DFT results

We ran HSE on Tc_Si in alpha-quartz SiO2 (charge +2, spin 1/2, about C2 symmetry, nucleus: O with 1 Si at 1.73 Å and 1 Tc at 1.75 Å, 1.75 Å from the atom with the most spin, mean of 2 alike) and found that its smallest-magnitude principal value of the ¹⁷O hyperfine tensor is 6.45 MHz, its ¹⁷O HFC principal value Aii (second largest in magnitude) is 11.5 MHz, its ¹⁷O HFC principal value Aii (greatest in magnitude) is -34.7 MHz and its core-polarization contribution to the ¹⁷O isotropic hyperfine coupling constant is 7.61 MHz.
When Mo_i in monoclinic HfO2 [P21/c] (charge +1, spin 1/2, about C1 symmetry, nucleus: O with 4 Hf at 2.14 to 2.36 Å, 2.82 Å from the atom with the most spin) is calculated with HSE, the smallest-magnitude principal value of the ¹⁷O hyperfine tensor is -19.9 MHz, the ¹⁷O HFC principal value Aii (second largest in magnitude) is -19.9 MHz, the ¹⁷O HFC principal value Aii (greatest in magnitude) is -37.4 MHz and the core-polarization contribution to the ¹⁷O isotropic hyperfine coupling constant is 4.33 MHz.